At the MACE-MPA-0+D3(BJ) (machine-learned potential) level, CaZnTa2N2O4 (No. 121) (remark: doubtful: the cell and its end members may not have kept one structure) shows a CaTaNO2–ZnTaNO2 mixing energy (I4/mcm endmembers as reference) of -3.376 meV per atom.